compound	symmetry	system	method	¹⁷O hyperfine coupling (A<sub>xx</sub> + A<sub>yy</sub> + A<sub>zz</sub>)/3 [MHz]	¹⁷O anisotropic hfi parameter (A∥ − a)/2 [MHz]	C<sub>Q</sub>(¹⁷O) [MHz]	Voronoi atomic spin population ρ [electrons]
beta-Ga2O3	C2/m	Be on Ga's site next to Fe on Ga's site, charge -1, spin 5/2, on the Ga site with 4 O at a mean 1.84 Å and the Ga site with 6 O at a mean 2.00 Å, about C1 symmetry, nucleus: O with 3 Ga at 1.87 to 2.08 Å and 1 Fe at 2.13 Å, 2.13 Å from the atom with the most spin	DD-PBE0 on HSE06 geometries	-9.30	-2.49	-3.00	0.066